Within WC, tetragonal RuIrSi4 (No. 123) is found to have an electronic density of states near the Fermi level (within about 0.2 eV) of 0.563 states/eV per atom.
Within PBEsol, trigonal HfNb2CN2 (No. 164) is found to have an a-axis lattice constant of 3.149 Å, a unit cell dimension c of 7.672 Å, a volumetric mass density of 10.19 g/cc and a mean nearest-neighbour distance of 2.200 Å.
hexagonal boron nitride was studied in PBE (remark: doubtful: it includes the strain energy of another functional's geometry), where its energy relative to the R3m phase equals 0.25 meV per atom.
monoclinic HfZr2O6 (No. 5) was studied in PBEsol, where its mean atomic volume equals 24.8 Å³ per atom.